PbHg₂MgTe₂S₂ [C2, No. 5] by PBEsol (remark: doubtful: the cell and its end members may not have kept one structure) -> energy of mixing from PbHg2MgTe4 and PbHg2MgS4 in the I-4 structure 0.508 meV/atom